zinc-blende carborundum, H–B defect pair (Hᵢ–B(C)), 3C polytype, charge +1, spin 1/2, about C2v symmetry, nucleus: C with 4 Si at 1.87 to 1.89 Å, 3.12 Å from the atom with the most spin, mean of 4 alike by HSE06 (remark: probably depends on the cell's size) → principal ¹³C hyperfine coupling constant of smallest magnitude -0.78 MHz, A(¹³C) principal value (second largest in magnitude) -1.09 MHz, ¹³C hyperfine tensor eigenvalue with the largest absolute value 7.91 MHz, core-polarization contribution to the ¹³C isotropic hyperfine coupling constant -3.22 MHz